First-principles data

At the transition-state theory on HSE06-D3(BJ)//r2SCAN+rVV10 level, the reaction Mo(CO)6 → Mo(CO)5* + CO at a full inhibitor layer of (dimethylamino)trimethylsilane (bound by SiMe3(NMe2) + H* → SiC3H9* + C2H7N; 2.8 per nm²) on amorphous SiO2 with 4.1 OH per nm² (1.45 nm² cell, gas at 10 Pa) (remark: not checked against measurements; one patch of a glass that a learned potential made; the slab has a lower form; with estimated vibrations) shows a log10(r_net / s⁻¹) per site at 150 °C, competing reactions neglected of -20.2, a log10(r_net / s⁻¹) per site at 250 °C, competing reactions neglected of -16.4 and a log10(r_net / s⁻¹) per site at 350 °C, competing reactions neglected of -13.9. At the transition-state theory on r2SCAN+rVV10 level, the reaction N-H* + MoO2Cl2 → N-MoO2Cl* + HCl at a full inhibitor layer of 1,2,4-triazole (bound by triazole + NH2* → C2H2N3* + NH3; 3.4 per nm²), less one molecule per cell, on a-Si3N4 with 4.3 NH2/nm² and 4.3 NH/nm² (1.16 nm² cell, gas at 10 Pa) (remark: not checked against measurements; its edge-sharing tetrahedra may be unusually reactive; one patch of a glass that a learned potential made; the slab has a lower form; with estimated vibrations) shows a log10(r_net / s⁻¹) per site at 250 °C, competing reactions neglected of -3.5, a log10(r_net / s⁻¹) per site at 400 °C, competing reactions neglected of -2.6 and a log10(r_net / s⁻¹) per site at 550 °C, competing reactions neglected of -2.3. At the transition-state theory on optB88-vdW//r2SCAN+rVV10 level, the reaction O-H* + MoOCl4 → O-MoOCl3* + HCl at a full inhibitor layer of aniline (bound by aniline + OH* → C6H6N* + H2O; 4.5 per nm²) on amorphous Al2O3 with 7.2 OH/nm² (1.11 nm² cell, gas at 10 Pa) (remark: not checked against measurements; from a constrained structure, not a true saddle; one patch of a glass that a learned potential made; the adsorbed precursor is ionized, so this holds only at about one per cell; the slab has a lower form; with estimated vibrations) shows a log10(r_net / s⁻¹) per site at 250 °C, competing reactions neglected of -24.6, a log10(r_net / s⁻¹) per site at 400 °C, competing reactions neglected of -19.2 and a log10(r_net / s⁻¹) per site at 550 °C, competing reactions neglected of -15.8. According to transition-state theory on rev-vdW-DF2//r2SCAN+rVV10, the reaction Mo(cht)(CO)3 → Mo(cht)(CO)2* + CO (Mo(cht)(CO)3 = tricarbonyl(cycloheptatriene)molybdenum) on amorphous MoO3 with 4.1 OH/nm² (model of the native oxide on Mo) (1.46 nm² cell, gas at 10 Pa) (remark: this method missed its lab check on sticking probabilities; an electron probably moves on adsorption; an upper limit; from a constrained structure, not a true saddle; one patch of a glass that a learned potential made; with estimated vibrations) has a log10(r_net / s⁻¹) per site at 150 °C, competing reactions neglected of -1.0, a log10(r_net / s⁻¹) per site at 250 °C, competing reactions neglected of -0.6, a log10(r_net / s⁻¹) per site at 350 °C, competing reactions neglected of -0.4 and a log10(r_net / s⁻¹) per site at 450 °C, competing reactions neglected of -0.2. At the transition-state theory on rev-vdW-DF2//r2SCAN+rVV10 level, the reaction Si-H* + SiHCl3 → Si-SiCl3* + H2 on hydrogen-terminated silicon (110) surface with one H atom on each topmost Si (1.25 nm² cell, gas at 10 Pa) (remark: this method missed its lab check on sticking probabilities; with estimated vibrations) shows a log10(r_net / s⁻¹) per site at 150 °C, competing reactions neglected of -26.5, a log10(r_net / s⁻¹) per site at 250 °C, competing reactions neglected of -21.4, a log10(r_net / s⁻¹) per site at 350 °C, competing reactions neglected of -17.9 and a log10(r_net / s⁻¹) per site at 450 °C, competing reactions neglected of -15.4. At the transition-state theory on r2SCAN+rVV10 level, the reaction SiH3(NiPr2) → SiH2(NiPr2)* + H* (SiH3(NiPr2) = (diisopropylamino)silane) on clean Cu(111) surface (0.88 nm² cell, gas at 10 Pa) (remark: this method missed its lab check on sticking probabilities; assumes that the H is carried off; no saddle was found) shows a log10(r_net / s⁻¹) per site at 150 °C, competing reactions neglected of 4.3, a log10(r_net / s⁻¹) per site at 250 °C, competing reactions neglected of 4.3, a log10(r_net / s⁻¹) per site at 350 °C, competing reactions neglected of 4.3 and a log10(r_net / s⁻¹) per site at 450 °C, competing reactions neglected of 4.2. At the transition-state theory on r2SCAN+rVV10 level, the reaction Mo(NMe2)4 → Mo(NMe2)3* + NMe2* (Mo(NMe2)4 = tetrakis(dimethylamido)molybdenum) at a full inhibitor layer of bis(dimethylamino)dimethylsilane (bound by SiMe2(NMe2)2 → SiC6H17N2* + ½ H2; 2.0 per nm²), less one molecule per cell, on bare Mo(110) (1.54 nm² cell, gas at 10 Pa) (remark: not checked against measurements; from a constrained structure, not a true saddle; the inhibitors move aside, over an unknown barrier; the product can fall back, so it assumes a further step that takes 1 s; with estimated vibrations) shows a log10(r_net / s⁻¹) per site at 150 °C, competing reactions neglected of 3.5, a log10(r_net / s⁻¹) per site at 250 °C, competing reactions neglected of 1.5 and a log10(r_net / s⁻¹) per site at 350 °C, competing reactions neglected of -1.5. At the transition-state theory on r2SCAN+rVV10 level, the reaction MoCl5 → MoCl4* + Cl* at a full inhibitor layer of diethyl disulfide (bound by Et2S2 → 2 C2H5S*; 2.7 per nm²), less one molecule per cell, on clean W(110) surface (1.48 nm² cell, gas at 10 Pa) (remark: not checked against measurements; from a constrained structure, not a true saddle; the inhibitors move aside, over an unknown barrier; the product can fall back, so it assumes a further step that takes 1 s; with estimated vibrations) shows a log10(r_net / s⁻¹) per site at 250 °C, competing reactions neglected of -4.7, a log10(r_net / s⁻¹) per site at 400 °C, competing reactions neglected of -3.5 and a log10(r_net / s⁻¹) per site at 550 °C, competing reactions neglected of -2.7. According to transition-state theory on optB88-vdW//r2SCAN+rVV10, the reaction O-H* + HfCp(OMe)3 → O-Hf(C5H5)(OMe)2* + MeOH (HfCp(OMe)3 = (cyclopentadienyl)trimethoxohafnium) on amorphous Ta2O5 with 4.7 OH per nm² (1.27 nm² cell, gas at 10 Pa) (remark: r2SCAN+rVV10 missed its lab check on sticking probabilities; includes a rearrangement of the surface; one patch of a glass that a learned potential made; the slab has a lower form; with estimated vibrations) has a log10(r_net / s⁻¹) per site at 150 °C, competing reactions neglected of 4.1, a log10(r_net / s⁻¹) per site at 250 °C, competing reactions neglected of 4.1, a log10(r_net / s⁻¹) per site at 350 °C, competing reactions neglected of 4.1 and a log10(r_net / s⁻¹) per site at 450 °C, competing reactions neglected of 4.0. According to transition-state theory on optB88-vdW//r2SCAN+rVV10, the reaction MoCl5 → MoCl4* + Cl* at a full inhibitor layer of methanethiol (bound by MeSH → CH3S* + ½ H2; 6.2 per nm²), less one molecule per cell, on clean TiN(100) surface (1.78 nm² cell, gas at 10 Pa) (remark: not checked against measurements; from a constrained structure, not a true saddle; its electronic state is in doubt; other bonds change too; the adsorbed precursor is ionized, so this holds only at about one per cell; the product can fall back, so it assumes a further step that takes 1 s; the rate leaves out the wait in a deeper state, so may be far too fast; the top may be a constrained point on the way into the layer; with estimated vibrations) has a log10(r_net / s⁻¹) per site at 250 °C, competing reactions neglected of 4.0, a log10(r_net / s⁻¹) per site at 400 °C, competing reactions neglected of 0.2 and a log10(r_net / s⁻¹) per site at 550 °C, competing reactions neglected of -2.5. At the transition-state theory on ωB97M-V//r2SCAN+rVV10 level, the reaction O-H* + HfCp2Me2 → O-Hf(C5H5)Me2* + CpH (HfCp2Me2 = bis(cyclopentadienyl)dimethylhafnium) at a full inhibitor layer of (dimethylamino)trimethylsilane (bound by SiMe3(NMe2) + H* → SiC3H9* + C2H7N; 2.5 per nm²), less one molecule per cell, on amorphous HfO2 with 6.7 OH/nm² (1.19 nm² cell, gas at 10 Pa) (remark: not checked against measurements; from a constrained structure, not a true saddle; one patch of a glass that a learned potential made; with estimated vibrations) shows a log10(r_net / s⁻¹) per site at 150 °C, competing reactions neglected of -19.0, a log10(r_net / s⁻¹) per site at 250 °C, competing reactions neglected of -15.7 and a log10(r_net / s⁻¹) per site at 350 °C, competing reactions neglected of -13.6. At the transition-state theory on rev-vdW-DF2//r2SCAN+rVV10 level, the reaction O-H* + MoCl5 → O-MoCl4* + HCl at a full inhibitor layer of (dimethylamino)trimethylsilane (bound by SiMe3(NMe2) + H* → SiC3H9* + C2H7N; 2.7 per nm²), less one molecule per cell, on OH-terminated a-WO3 (4.1 OH/nm²) as a model for tungsten native oxide (1.46 nm² cell, gas at 10 Pa) (remark: not checked against measurements; a product has no bond to the surface, and might desorb; a surface atom is drawn up, over an unknown barrier; from a constrained structure, not a true saddle; may be too low, as electrons probably enter the slab's coarsely sampled conduction band; one patch of a glass that a learned potential made; with estimated vibrations) shows a log10(r_net / s⁻¹) per site at 250 °C, competing reactions neglected of -8.3, a log10(r_net / s⁻¹) per site at 400 °C, competing reactions neglected of -6.5 and a log10(r_net / s⁻¹) per site at 550 °C, competing reactions neglected of -5.4. According to transition-state theory on HSE06-D3(BJ)//r2SCAN+rVV10, the reaction O-H* + Ti(NMe2)4 → O-Ti(NMe2)3* + HNMe2 (Ti(NMe2)4 = tetrakis(dimethylamido)titanium) at a full inhibitor layer of acetic acid (bound by AcOH + OH* → C2H3O2* + H2O; 4.1 per nm²), less one molecule per cell, on amorphous TiO2 with 4.1 OH/nm² (1.46 nm² cell, gas at 10 Pa) (remark: not checked against measurements; from a constrained structure, not a true saddle; one patch of a glass that a learned potential made; with estimated vibrations) has a log10(r_net / s⁻¹) per site at 150 °C, competing reactions neglected of 1.0, a log10(r_net / s⁻¹) per site at 250 °C, competing reactions neglected of -0.6 and a log10(r_net / s⁻¹) per site at 350 °C, competing reactions neglected of -1.7. At the transition-state theory on rev-vdW-DF2//r2SCAN+rVV10 level, the reaction Mo(C6H6)2 → Mo(C6H6)* + C6H6* on clean Co(0001) surface (0.84 nm² cell, gas at 10 Pa) (remark: this method missed its lab check on sticking probabilities; a higher saddle may lie on the way; a structure isn't fully relaxed; crowded by its periodic images; the adsorbed molecule has a nearly broken bond; the saddle covers only part of the step; with estimated vibrations) shows a log10(r_net / s⁻¹) per site at 150 °C, competing reactions neglected of -0.1, a log10(r_net / s⁻¹) per site at 250 °C, competing reactions neglected of 2.3, a log10(r_net / s⁻¹) per site at 350 °C, competing reactions neglected of 3.2 and a log10(r_net / s⁻¹) per site at 450 °C, competing reactions neglected of 2.8. At the transition-state theory on ωB97M-V//r2SCAN+rVV10 level, the reaction [C4H10O3P]H* + HfCl4 → [C4H10O3P]HfCl3* + HCl at a full inhibitor layer of butylphosphonic acid (bound by BuPO3H2 + OH* → PC4H10O3* + H2O; 4.5 per nm²) on hydroxylated m-ZrO2(-111) surface (4.5 bridging OH/nm²) (1.33 nm² cell, gas at 10 Pa) (remark: not checked against measurements; a chelated product may be lower; an unconfirmed saddle; the reference layer relaxed to a lower form; with estimated vibrations) shows a log10(r_net / s⁻¹) per site at 150 °C, competing reactions neglected of -6.5, a log10(r_net / s⁻¹) per site at 250 °C, competing reactions neglected of -2.8 and a log10(r_net / s⁻¹) per site at 350 °C, competing reactions neglected of -0.7. At the transition-state theory on rev-vdW-DF2//r2SCAN+rVV10 level, the reaction O-H* + Ru(tmm)(CO)3 → O-Ru(CO)3(tmm·H)* (Ru(tmm)(CO)3 = tricarbonyl(trimethylenemethane)ruthenium) at a full inhibitor layer of (dimethylamino)trimethylsilane (bound by SiMe3(NMe2) + H* → SiC3H9* + C2H7N; 3.4 per nm²) on amorphous InGaZnO4 with 6.9 OH/nm² (1.16 nm² cell, gas at 10 Pa) (remark: not checked against measurements; a surface atom is drawn up, over an unknown barrier; from a constrained structure, not a true saddle; one patch of a glass that a learned potential made; the final products' energy is unknown; the slab has a lower form; with estimated vibrations) shows a log10(r_net / s⁻¹) per site at 150 °C, competing reactions neglected of -36.7, a log10(r_net / s⁻¹) per site at 250 °C, competing reactions neglected of -29.9 and a log10(r_net / s⁻¹) per site at 350 °C, competing reactions neglected of -25.2. At the transition-state theory on optB88-vdW//r2SCAN+rVV10 level, the reaction Ru(tmm)(CO)3 → Ru(tmm)(CO)2* + CO* (Ru(tmm)(CO)3 = tricarbonyl(trimethylenemethane)ruthenium) at a full inhibitor layer of ethanethiol (bound by EtSH → C2H5S* + ½ H2; 6.3 per nm²), less one molecule per cell, on clean Ru(0001) surface (1.57 nm² cell, gas at 10 Pa) (remark: not checked against measurements; a spectator ligand has slipped on or left its metal; from a constrained structure, not a true saddle; the inhibitors move aside, over an unknown barrier; the product can fall back, so it assumes a further step that takes 1 s; the top may be a constrained point on the way into the layer; with estimated vibrations) shows a log10(r_net / s⁻¹) per site at 150 °C, competing reactions neglected of -19.5, a log10(r_net / s⁻¹) per site at 250 °C, competing reactions neglected of -17.4 and a log10(r_net / s⁻¹) per site at 350 °C, competing reactions neglected of -16.9. At the transition-state theory on HSE06-D3(BJ)//r2SCAN+rVV10 level, the reaction PH3 → PH2* + H* on bare Ge(100), with buckled dimers (p(2×2)) (1.28 nm² cell, gas at 10 Pa) (remark: r2SCAN+rVV10 missed its lab check on sticking probabilities; a by-product's leaving isn't counted; a lower path may exist; the product can fall back, so it assumes a further step that takes 1 s) shows a log10(r_net / s⁻¹) per site at 150 °C, competing reactions neglected of 3.6, a log10(r_net / s⁻¹) per site at 250 °C, competing reactions neglected of 1.9, a log10(r_net / s⁻¹) per site at 350 °C, competing reactions neglected of -0.1 and a log10(r_net / s⁻¹) per site at 450 °C, competing reactions neglected of -1.6. At the transition-state theory on ωB97M-V//r2SCAN+rVV10 level, the reaction N-H* + PH2(tBu) → N-PH2* + isobutane (PH2(tBu) = (tert-butyl)phosphine) on amorphous Si2N2O slab bearing NH2 (1.7 nm⁻²), OH (3.4 nm⁻²) and NH (3.4 nm⁻²) (1.18 nm² cell, gas at 10 Pa) (remark: r2SCAN+rVV10 missed its lab check on sticking probabilities; its edge-sharing tetrahedra may be unusually reactive; one patch of a glass that a learned potential made; the slab has a lower form; with estimated vibrations) shows a log10(r_net / s⁻¹) per site at 150 °C, competing reactions neglected of -34.2, a log10(r_net / s⁻¹) per site at 250 °C, competing reactions neglected of -27.8, a log10(r_net / s⁻¹) per site at 350 °C, competing reactions neglected of -23.4 and a log10(r_net / s⁻¹) per site at 450 °C, competing reactions neglected of -20.2.